Computed values

| Compound | Space group | Case | Method | Result |
|---|---|---|---|---|
| Mg2Cd4ZnSe7 | R3m | +3% uniaxial strain along [0001] | PET-OMAD-S (machine-learned potential) | ΔE vs. the undeformed cell 4.553 meV atom⁻¹; uniaxial stress (+ tensile, − compressive) 1.885 GPa |
| MoO3 | Cmcm | +3.6% shear strain between [100] and [001] | rev-vdW-DF2 | ΔE vs. the undeformed cell 3.903 meV atom⁻¹; shear stress σ_s 2.723 GPa |
| ordered ZrS1.5Te0.5 | Pmn2_1, #31 | -2% (010) biaxial strain | DFT-LDA | ΔE vs. the undeformed cell 9.467 meV atom⁻¹; mean in-plane normal stress in the tension-positive convention -3.236 GPa |
| alpha-alane (aluminum hydride) | - | +2% uniaxial deformation along [0001], cell otherwise fixed | r2SCAN meta-GGA | ΔE vs. the undeformed cell 0.596 meV atom⁻¹; uniaxial stress (+ tensile, − compressive) 2.554 GPa |
| PbHf3Se8 | Cmmm | -0.75% uniaxial strain along [010] | SevenNet-l3i5 (machine-learned potential) | ΔE vs. the undeformed cell 0.384 meV atom⁻¹; uniaxial stress (+ tensile, − compressive) -0.587 GPa |
| TaMoS2Se2 | P-6m2, #187 | +3% (0001) biaxial strain | PBE+D3(BJ) | ΔE vs. the undeformed cell 23.66 meV atom⁻¹; mean in-plane normal stress in the tension-positive convention 6.494 GPa |
| alpha-silicon nitride | - | -0.5% (11-20) biaxial strain | DFT (PBEsol) | ΔE vs. the undeformed cell 0.768 meV atom⁻¹; mean in-plane normal stress in the tension-positive convention -2.293 GPa |
| HfSnS2Se2 | Pm, #6 | +2% [001] uniaxial strain | PET-OMAD-S+D3(BJ) (machine-learned potential) | ΔE vs. the undeformed cell 2.460 meV atom⁻¹; uniaxial stress (+ tensile, − compressive) 1.767 GPa |